Simulation summary

formula	case	functional	remark	result
amorphous In-Ga-Zn oxide (In:Ga:Zn = 3:2:1)	In atom (neighbours O at 2.08, 2.10, 2.12 and 2.15 Å; H at 1.98 Å; nearest metal Zn at 2.82 Å; 1.98 Å from the defect) at an O vacancy holding one H (charge +1; as H on metal; the missing O was bonded to 2 In, 1 Ga and 1 Zn; nearest metals In at 2.0 Å, In at 2.1 Å, Ga at 2.7 Å, Zn at 2.9 Å and Zn at 3.0 Å)	DFT-r2SCAN	not checked against measurements; a learned potential made the glass; without the cell's charged background, about 0.2 eV higher per unit of positive charge; with the core hole its sign may differ	initial-state In 1s binding-energy shift (relative to its element's mean in the defect-free film) -0.10 eV; initial-state In 1s binding-energy shift (relative to the same atom without the defect) -0.04 eV
non-crystalline InGaZnO₄	In atom (with a share of the trapped electrons; neighbours O at 2.23, 2.23, 2.25 and 2.41 Å; nearest metal In at 2.98 Å; 1.84 Å from the defect) at an O vacancy holding one H (charge -1; as H on metal; the missing O was bonded to 3 In; nearest metals In at 1.7 Å, In at 1.8 Å, In at 2.2 Å, Zn at 3.1 Å and In at 3.2 Å)	DFT-r2SCAN	not checked against measurements; a learned potential made the glass; it may ionize in a larger cell; metals trap two of the electrons, and in HSE06 such forms are almost never as stable as charge +1; without the cell's charged background, about 0.2 eV higher per unit of positive charge; with the core hole its sign may differ	initial-state In 1s binding-energy shift (relative to its element's mean in the defect-free film) 0.15 eV; initial-state In 1s binding-energy shift (relative to the same atom without the defect) -0.10 eV
amorphous indium-zinc oxide (5:1 In:Zn)	In atom (neighbours O at 2.09, 2.14, 2.19 and 2.30 Å; H at 1.75 Å; nearest metal Zn at 3.22 Å; 1.75 Å from the defect) at an O vacancy holding two H (charge 0; as two H on metals; the missing O was bonded to 3 In; nearest metals In at 2.0 Å, In at 2.3 Å, In at 2.5 Å, Zn at 2.9 Å and In at 3.4 Å)	DFT-r2SCAN	not checked against measurements; a learned potential made the glass; with the core hole its sign may differ	initial-state In 1s binding-energy shift (relative to its element's mean in the defect-free film) 0.30 eV; initial-state In 1s binding-energy shift (relative to the same atom without the defect) 0.24 eV
non-crystalline In₂O₃	In atom (bonded to 5 O; 3.47 Å from the defect) at interstitial H (charge -1; as a hydroxyl; nearest metals In at 2.4 Å, In at 2.5 Å, In at 2.7 Å, In at 2.9 Å and In at 2.9 Å)	DFT-r2SCAN	not checked against measurements; a learned potential made the glass; it may ionize in a larger cell; metals trap two of the electrons, and in HSE06 such forms are almost never as stable as charge +1; includes a lasting rearrangement of the glass; without the cell's charged background, about 0.2 eV higher per unit of positive charge; with the core hole its sign may differ	initial-state In 1s binding-energy shift (relative to its element's mean in the defect-free film) 0.51 eV; initial-state In 1s binding-energy shift (relative to the same atom without the defect) 0.07 eV
amorphous indium-zinc oxide (1:2 In:Zn)	In atom (bonded to 6 O; 2.84 Å from the defect) at an O vacancy holding two H (charge 0; as two H on metals; the missing O was bonded to 1 In and 3 Zn; nearest metals Zn at 1.8 Å, In at 1.8 Å, Zn at 2.2 Å, Zn at 2.7 Å and In at 3.2 Å)	DFT-r2SCAN	not checked against measurements; a learned potential made the glass; with the core hole its sign may differ	initial-state In 1s binding-energy shift (relative to its element's mean in the defect-free film) 0.38 eV; initial-state In 1s binding-energy shift (relative to the same atom without the defect) -0.07 eV
amorphous 3:1:1 indium-gallium-zinc oxide	In atom (bonded to 4 O; to 5 O without the defect; 2.41 Å from the defect) at an O vacancy with one H 2.2 Å away (charge -1; as H on metal; the missing O was bonded to 2 In and 1 Zn; the metals nearest to the vacant site are In at 1.6 Å, Zn at 1.7 Å, In at 2.4 Å, Ga at 3.3 Å and In at 3.5 Å)	DFT-r2SCAN	not checked against measurements; a learned potential made the glass; it may ionize in a larger cell; metals trap two of the electrons, and in HSE06 such forms are almost never as stable as charge +1; without the cell's charged background, about 0.2 eV higher per unit of positive charge; with the core hole its sign may differ	initial-state In 1s binding-energy shift (relative to its element's mean in the defect-free film) 0.26 eV; initial-state In 1s binding-energy shift (relative to the same atom without the defect) 0.48 eV
amorphous indium-zinc oxide (2:1 In:Zn)	In atom (bonded to 5 O; 3.43 Å from the defect) at an O vacancy holding one H (charge -1; as H on metal; the missing O was bonded to 2 In and 1 Zn; nearest metals In at 1.4 Å, In at 2.0 Å, Zn at 3.1 Å, Zn at 3.2 Å and In at 3.7 Å)	DFT-r2SCAN	not checked against measurements; a learned potential made the glass; metals trap two of the electrons, and in HSE06 such forms are almost never as stable as charge +1; includes a lasting rearrangement of the glass; without the cell's charged background, about 0.2 eV higher per unit of positive charge; with the core hole its sign may differ	initial-state In 1s binding-energy shift (relative to its element's mean in the defect-free film) 0.19 eV; initial-state In 1s binding-energy shift (relative to the same atom without the defect) -0.12 eV
amorphous In-Ga-Zn oxide (In:Ga:Zn = 2:3:1)	In atom (bonded to 7 O; to 6 O without the defect; 2.40 Å from the defect) at an O vacancy (charge +2; the missing O was bonded to 3 In and 1 Ga; nearest metals In at 2.4 Å, In at 2.4 Å, In at 2.5 Å, Ga at 2.6 Å and Ga at 2.6 Å)	DFT-r2SCAN	not checked against measurements; a learned potential made the glass; includes a lasting rearrangement of the glass; without the cell's charged background, about 0.2 eV higher per unit of positive charge; with the core hole its sign may differ	initial-state In 1s binding-energy shift (relative to its element's mean in the defect-free film) 0.32 eV; initial-state In 1s binding-energy shift (relative to the same atom without the defect) 0.21 eV
amorphous indium-gallium oxide (2:1 In:Ga)	In atom (bonded to 6 O; 2.43 Å from the defect) at interstitial H (charge +1; as a hydroxyl; nearest metals In at 2.4 Å, In at 2.4 Å, In at 2.7 Å, Ga at 2.7 Å and Ga at 2.9 Å)	DFT-r2SCAN	not checked against measurements; a learned potential made the glass; without the cell's charged background, about 0.2 eV higher per unit of positive charge; with the core hole its sign may differ	initial-state In 1s binding-energy shift (relative to its element's mean in the defect-free film) 0.32 eV; initial-state In 1s binding-energy shift (relative to the same atom without the defect) 0.17 eV
amorphous 1:1:2 indium-gallium-zinc oxide	In atom (neighbours O at 2.06, 2.08, 2.09, 2.19 and 2.41 Å; nearest metal Ga at 2.88 Å), defect-free, quenched sample 8	DFT-r2SCAN	not checked against measurements; a learned potential made the glass	initial-state In 1s binding-energy shift (relative to its element's mean in the defect-free film) 0.27 eV
amorphous In-Ga-Zn oxide (In:Ga:Zn = 4:1:1)	In atom (bonded to 6 O; 3.87 Å from the defect) at an O vacancy holding one H (charge -1; as H on metal; the missing O was bonded to 4 In; nearest metals In at 1.8 Å, In at 2.1 Å, In at 2.5 Å, In at 2.5 Å and Ga at 3.4 Å)	DFT-r2SCAN	not checked against measurements; a learned potential made the glass; it may ionize in a larger cell; metals trap two of the electrons, and in HSE06 such forms are almost never as stable as charge +1; without the cell's charged background, about 0.2 eV higher per unit of positive charge; with the core hole its sign may differ	initial-state In 1s binding-energy shift (relative to its element's mean in the defect-free film) -0.14 eV; initial-state In 1s binding-energy shift (relative to the same atom without the defect) -0.01 eV
amorphous In-Zn oxide (In:Zn = 1:3)	In atom (bonded to 5 O and 1 H; to 5 O without the defect; 1.95 Å from the defect) at interstitial H (charge -1; as H on metal; nearest metals Zn at 1.6 Å, In at 1.9 Å, Zn at 2.4 Å, Zn at 3.1 Å and Zn at 3.4 Å)	DFT-r2SCAN	not checked against measurements; a learned potential made the glass; usually not the lowest form at this charge; without the cell's charged background, about 0.2 eV higher per unit of positive charge; with the core hole its sign may differ	initial-state In 1s binding-energy shift (relative to its element's mean in the defect-free film) -0.19 eV; initial-state In 1s binding-energy shift (relative to the same atom without the defect) 0.15 eV
amorphous In-Ga-Zn oxide (In:Ga:Zn = 10:1:1)	In atom (bonded to 5 O; 2.49 Å from the defect) at an O vacancy holding two H (charge 0; as two H on metals; the missing O was bonded to 3 In and 1 Ga; nearest metals Ga at 1.8 Å, In at 2.3 Å, In at 2.4 Å, In at 2.5 Å and In at 3.6 Å)	DFT-r2SCAN	not checked against measurements; a learned potential made the glass; includes a lasting rearrangement of the glass; with the core hole its sign may differ	initial-state In 1s binding-energy shift (relative to its element's mean in the defect-free film) 0.24 eV; initial-state In 1s binding-energy shift (relative to the same atom without the defect) 0.01 eV
amorphous 1:4:1 indium-gallium-zinc oxide	In atom (bonded to 5 O; 2.73 Å from the defect) at interstitial H (charge -1; as a hydroxyl; nearest metals Zn at 2.7 Å, In at 2.7 Å, In at 3.1 Å, Zn at 3.2 Å and Ga at 3.3 Å)	DFT-r2SCAN	not checked against measurements; a learned potential made the glass; metals trap two of the electrons, and in HSE06 such forms are almost never as stable as charge +1; without the cell's charged background, about 0.2 eV higher per unit of positive charge; with the core hole its sign may differ	initial-state In 1s binding-energy shift (relative to its element's mean in the defect-free film) -0.20 eV; initial-state In 1s binding-energy shift (relative to the same atom without the defect) 0.12 eV
amorphous In-Ga oxide (In:Ga = 1:2)	In atom (bonded to 5 O; 3.84 Å from the defect) at an O vacancy holding one H (charge -1; as H on metal; the missing O was bonded to 3 In and 1 Ga; nearest metals Ga at 1.8 Å, In at 2.2 Å, In at 2.4 Å, In at 2.7 Å and Ga at 2.8 Å)	DFT-r2SCAN	not checked against measurements; a learned potential made the glass; metals trap two of the electrons, and in HSE06 such forms are almost never as stable as charge +1; includes a lasting rearrangement of the glass; without the cell's charged background, about 0.2 eV higher per unit of positive charge; with the core hole its sign may differ	initial-state In 1s binding-energy shift (relative to its element's mean in the defect-free film) 0.04 eV; initial-state In 1s binding-energy shift (relative to the same atom without the defect) 0.16 eV
amorphous 2:1:2 indium-gallium-zinc oxide	In atom (bonded to 5 O; 3.76 Å from the defect) at an O vacancy holding one H (charge -1; as H on metal; the missing O was bonded to 2 In and 2 Zn; nearest metals In at 2.0 Å, Zn at 2.0 Å, In at 2.1 Å, Zn at 2.3 Å and Ga at 3.4 Å)	DFT-r2SCAN	not checked against measurements; a learned potential made the glass; it may ionize in a larger cell; metals trap two of the electrons, and in HSE06 such forms are almost never as stable as charge +1; without the cell's charged background, about 0.2 eV higher per unit of positive charge; with the core hole its sign may differ	initial-state In 1s binding-energy shift (relative to its element's mean in the defect-free film) -0.44 eV; initial-state In 1s binding-energy shift (relative to the same atom without the defect) -0.11 eV
amorphous 5:1:6 indium-gallium-zinc oxide	In atom (neighbours O at 2.08, 2.13, 2.15, 2.25, 2.25 and 2.35 Å; nearest metal Zn at 2.99 Å), defect-free, quenched sample 7	DFT-r2SCAN	not checked against measurements; a learned potential made the glass	initial-state In 1s binding-energy shift (relative to its element's mean in the defect-free film) -0.05 eV
amorphous indium-gallium oxide (1:5 In:Ga)	In atom (bonded to 6 O; 3.99 Å from the defect) at an O vacancy holding one H (charge +1; as H on metal; the missing O was bonded to 1 In and 2 Ga; nearest metals Ga at 1.6 Å, Ga at 2.0 Å, In at 2.5 Å, Ga at 3.3 Å and Ga at 3.6 Å)	DFT-r2SCAN	not checked against measurements; a learned potential made the glass; without the cell's charged background, about 0.2 eV higher per unit of positive charge; with the core hole its sign may differ	initial-state In 1s binding-energy shift (relative to its element's mean in the defect-free film) 0.28 eV; initial-state In 1s binding-energy shift (relative to the same atom without the defect) 0.11 eV
amorphous indium-gallium oxide (1:1 In:Ga)	In atom (bonded to 6 O; to 5 O without the defect; 3.90 Å from the defect) at an O vacancy with one H 3.3 Å away (charge -1; as H on metal; the missing O was bonded to 1 In and 2 Ga; the metals nearest to the vacant site are In at 1.5 Å, Ga at 1.7 Å, Ga at 2.7 Å, Ga at 3.5 Å and In at 3.7 Å)	DFT-r2SCAN	not checked against measurements; a learned potential made the glass; metals trap two of the electrons, and in HSE06 such forms are almost never as stable as charge +1; without the cell's charged background, about 0.2 eV higher per unit of positive charge; with the core hole its sign may differ	initial-state In 1s binding-energy shift (relative to its element's mean in the defect-free film) -0.35 eV; initial-state In 1s binding-energy shift (relative to the same atom without the defect) -0.16 eV
amorphous indium-zinc oxide (1:1 In:Zn)	In atom (bonded to 5 O; 3.54 Å from the defect) at interstitial H (charge -1; as H on metal; nearest metals Zn at 1.7 Å, Zn at 1.8 Å, Zn at 2.8 Å, Zn at 3.1 Å and In at 3.5 Å)	DFT-r2SCAN	not checked against measurements; a learned potential made the glass; usually not the lowest form at this charge; without the cell's charged background, about 0.2 eV higher per unit of positive charge; with the core hole its sign may differ	initial-state In 1s binding-energy shift (relative to its element's mean in the defect-free film) 0.06 eV; initial-state In 1s binding-energy shift (relative to the same atom without the defect) 0.07 eV
amorphous 5:1:3 indium-gallium-zinc oxide	In atom (with a share of the trapped electrons; neighbours O at 2.08, 2.12, 2.17 and 2.59 Å; nearest metal In at 3.03 Å; 1.7 Å from the defect) at an O vacancy (charge 0; the missing O was bonded to 2 In, 1 Ga and 1 Zn; nearest metals In at 1.7 Å, In at 1.9 Å, Zn at 2.6 Å, Ga at 3.2 Å and Ga at 3.3 Å)	DFT-r2SCAN	not checked against measurements; a learned potential made the glass; with the core hole its sign may differ	initial-state In 1s binding-energy shift (relative to its element's mean in the defect-free film) 0.30 eV; initial-state In 1s binding-energy shift (relative to the same atom without the defect) 0.14 eV
amorphous 3:1:2 indium-gallium-zinc oxide	In atom (bonded to 5 O; 2.84 Å from the defect) at interstitial H (charge -1; as H on metal; nearest metals Zn at 1.7 Å, In at 1.8 Å, In at 2.8 Å, In at 2.8 Å and Ga at 3.4 Å)	DFT-r2SCAN	not checked against measurements; a learned potential made the glass; usually not the lowest form at this charge; without the cell's charged background, about 0.2 eV higher per unit of positive charge; with the core hole its sign may differ	initial-state In 1s binding-energy shift (relative to its element's mean in the defect-free film) -0.31 eV; initial-state In 1s binding-energy shift (relative to the same atom without the defect) -0.03 eV
amorphous 1:3:6 indium-gallium-zinc oxide	In atom (bonded to 5 O; to 6 O without the defect; 2.62 Å from the defect) at an O vacancy with one H 2.4 Å away (charge -1; as H on metal; the missing O was bonded to 2 In, 1 Ga and 1 Zn; the metals nearest to the vacant site are In at 1.7 Å, Ga at 1.9 Å, Zn at 2.3 Å, In at 2.6 Å and Zn at 3.4 Å)	DFT-r2SCAN	not checked against measurements; a learned potential made the glass; it may ionize in a larger cell; metals trap two of the electrons, and in HSE06 such forms are almost never as stable as charge +1; without the cell's charged background, about 0.2 eV higher per unit of positive charge; with the core hole its sign may differ	initial-state In 1s binding-energy shift (relative to its element's mean in the defect-free film) -0.06 eV; initial-state In 1s binding-energy shift (relative to the same atom without the defect) 0.26 eV
amorphous 1:2:1 indium-gallium-zinc oxide	In atom (bonded to 5 O; 3.27 Å from the defect) at an O vacancy holding one H (charge +1; as H on metal; the missing O was bonded to 1 In and 2 Ga; nearest metals Ga at 1.8 Å, In at 2.3 Å, Zn at 2.8 Å, Zn at 2.8 Å and Zn at 3.1 Å)	DFT-r2SCAN	not checked against measurements; a learned potential made the glass; without the cell's charged background, about 0.2 eV higher per unit of positive charge; with the core hole its sign may differ	initial-state In 1s binding-energy shift (relative to its element's mean in the defect-free film) -0.12 eV; initial-state In 1s binding-energy shift (relative to the same atom without the defect) -0.08 eV